Calculated properties

| formula | symmetry | case | theory | remark | result |
|---|---|---|---|---|---|
| MgO (100) surface, no adsorbates | - | reaction Mg(acac)2* + 2 H* (on O) → Mg vacancy holding 2 H + Mg(acac)2(g) at a top Mg atom (originally bonded to 5 O), 1.41 nm² supercell | HSE06-D3(BJ)//r2SCAN+rVV10 | not checked against measurements; a state may be metastable; crowded by its periodic images | E_des of the etch product 3.12 eV |
| a-SiO2 (normal density, bond-switching model) | - | one NH3 molecule, at the top of the barrier for crossing a ring of 7 Si and 7 O at one periodic cell's bottleneck, centred 1.94 Å from the nearest atom of the undisturbed structure, closest gas–glass contact H–O 1.79 Å | r2SCAN+rVV10 | the glass is a bond-switching model | highest harmonic normal-mode frequency of the gas species with the glass network fixed 3520 cm^-1; ω_harm of the guest (2nd highest mode, fixed host) 3460 cm^-1; rigid-host harmonic frequency ω of guest mode 3 (in descending order of frequency) 3350 cm^-1; 4th highest harmonic eigenfrequency of the guest with the glass immobilised 1640 cm^-1; 5th highest harmonic eigenfrequency of the guest with the glass immobilised 1640 cm^-1; 6th highest harmonic eigenfrequency of the guest with the glass immobilised 1370 cm^-1 |
| Si dangling bond (backed by two N and one O) with added SH near the interface of Si4O5N2 on Si(001) | - | 1.9 Å into the a-Si4O5N2 from interface 1 | r2SCAN | one site in one model; the site was built around H, so may be tight; a lower structure may be missing; not checked against measurements | passivation reaction energy (negative if exothermic) exchanging atoms with orthorhombic S8 and H2 molecules (Fermi level at mid-gap of Si) -1.73 eV; energy of the passivation reaction consuming H2S and liberating 1/2 H2, for a Fermi level in the middle of the Si gap (negative values exothermic) -1.45 eV |
| Si(100)-(2×1):H with one H per dimer atom | - | BCl3 adsorbed, surface cell area 1.18 nm² | optB88-vdW//r2SCAN+rVV10 | not checked against measurements | molecular adsorption energy (negative if bound) -0.36 eV |
| anatase TiO2(101) without adsorbates | - | etch step CF4(g) → CF3 (on 1 O) + F (on 1 Ti) (CF4 breaking its C-F bond), 1.16 nm² supercell | ωB97M-V//r2SCAN+rVV10 | not checked against measurements | adsorption energy E_ads prior to reaction, with negative values for exothermic adsorption -0.30 eV; ΔE_rxn (separated reactants → product) -1.35 eV |
| the reaction CH3CH(CH3)NC(CH3)NC(CH2)CH3* + O* → CH3CH(CH2)NC(CH3)NC(CH2)CH3* + OH* on Cu(111) | - | - | harmonic transition-state theory on rev-vdW-DF2 | this method missed its lab check on barriers | log10 of the forward rate constant in s⁻¹ at 200 °C, per site at unit coverages 1.8; log10 of the forward rate constant in s⁻¹ at 300 °C, per site at unit coverages 3.5; log10 of the forward rate constant in s⁻¹ at 400 °C, per site at unit coverages 4.8; log10 of the reverse rate constant in s⁻¹ at 300 °C, per site at unit coverages 4.3 |
| Cl transfer from adsorbed SiCl2N(CH3)2 to the Si/Ti-terminated C54-TiSi2(131) surface (unit cell with a < b < c) to give SiClN(CH3)2* and Cl* | - | - | rev-vdW-DF2 | this method missed its lab check; a reactant or product has no intact minimum | energy barrier for the surface reaction from the adsorbed initial state 0.02 eV |
| gas-phase reaction [BMe2(SH)]2 → 2 BMe2(SH) | - | - | r2SCAN-D4//PBE0-D3(BJ) | not checked against measurements | ΔH_diss(298 K) 19.7 kJ mol⁻¹ |
| hydroxylated m-HfO2(-111) slab with 2.3 singly coordinated and 2.3 bridge-bonded OH groups per nm² of surface | - | surface Hf atom (bonded to 6 O, and to O of the adsorbate; 1.8 Å below the adsorbate-free surface's top heavy atom) beside intact adsorbed MeOH, adsorbed at a surface density of 0.76 × 10¹⁴ per cm² | PBEsol ΔSCF on r2SCAN+rVV10 geometries | its lab check passed, but had no case like this; its calibration, in a metal, may not carry over; less sure for a transition metal in a compound | Hf 4f7/2 XPS binding energy referred to the vacuum level of the surface before adsorption and calibrated to a single measured peak 21.14 eV |
| zinc-blende GeSi | F-43m | Ru on Ge's site, ordered model, neutral, 1e20 defects/cm³ | r2SCAN + T-matrix and Boltzmann transport | this method missed its lab check; the real, disordered material conducts heat much less well | average phonon-defect relaxation rate 1/τ at 0.5 THz, mass mismatch only 0.0015 ns⁻¹; average phonon-defect relaxation rate 1/τ at 1 THz, mass mismatch only 0.027 ns⁻¹; average phonon-defect relaxation rate 1/τ at 1.5 THz, mass mismatch only 0.18 ns⁻¹; average phonon-defect relaxation rate 1/τ at 2 THz, mass mismatch only 0.94 ns⁻¹; average phonon-defect relaxation rate 1/τ at 3 THz, mass mismatch only 14 ns⁻¹; average phonon-defect relaxation rate 1/τ at 4 THz, mass mismatch only 9.4 ns⁻¹ |
| zinc-blende aluminum phosphide | - | As interstitial | HSE06 | a lower state may be missing; a charge may not be stable; this method missed its lab check | (+/0) CTL above the VBM 1.33 eV; (+/0) CTL below the CBM 0.95 eV; (0/−) CTL above the VBM 1.41 eV; (0/−) CTL below the CBM 0.87 eV |
| SiI3* → SiI2* + I* on Ru/Si-terminated RuSi(110) with the CsCl structure | - | - | harmonic transition-state theory on optB88-vdW//rev-vdW-DF2 | the same calculation in rev-vdW-DF2 missed its lab check on barriers | 200 °C forward rate constant, log10(k/s⁻¹) 11.4; 300 °C forward rate constant, log10(k/s⁻¹) 11.6; 400 °C forward rate constant, log10(k/s⁻¹) 11.8; log10 of the reverse rate constant in s⁻¹ at 300 °C, per site at unit coverages 11.6 |
| the gas-phase ion-pair formation e⁻ + RuH2F2 → RuHF2⁺ + H⁻ + e⁻ | - | - | CCSD(T)//ωB97X-D3(BJ) | not checked against measurements | thermochemical reaction threshold ΔE(0 K) 12.34 eV |
| monoclinic (P21/c) HfO2 with Co on 6.25% of the cation sites and compensating vacancies on 3.12% of the O sites | - | stress-free, one quasi-random Hf30Co2O62 cell | r2SCAN+rVV10 | - | mean strain-clamped static permittivity, electronic plus ionic 16.8; smallest eigenvalue of the static εr tensor at zero strain change 14.1; intermediate principal low-frequency dielectric constant at constant strain, ionic plus electronic 17.7; largest principal low-frequency dielectric constant, clamped (fixed strain) 18.5 |
| gas-phase reaction SiH2(NEt2)2 → SiH(NEt2)2 + H | - | - | a collision-limit estimate on ωB97M-V//PBE0-D3(BJ) | not checked against measurements | common logarithm of an upper bound on the high-pressure-limit rate constant in s⁻¹ at 200 °C -26.6; common logarithm of an upper bound on the high-pressure-limit rate constant in s⁻¹ at 300 °C -19.0; common logarithm of an upper bound on the high-pressure-limit rate constant in s⁻¹ at 400 °C -13.7 |
| amorphous In-Zn oxide (In:Zn = 1:3) | - | O atom (neighbours Zn at 1.90 Å (which has 4 O), Zn at 1.92 Å (4 O), Zn at 2.01 Å (4 O), In at 2.36 Å (6 O); H at 2.27 Å; 2.27 Å from the defect) at interstitial H (charge -1; as H on metal; nearest metals Zn at 1.6 Å, Zn at 1.7 Å, In at 2.7 Å, Zn at 2.7 Å and In at 2.8 Å) | r2SCAN ΔSCF | not checked against measurements; a learned potential made the glass; usually not the lowest form at this charge; without the cell's charged background, about 0.2 eV higher per unit of positive charge | XPS chemical shift ΔEb of the O 1s level relative to its mean in the defect-free film -0.20 eV |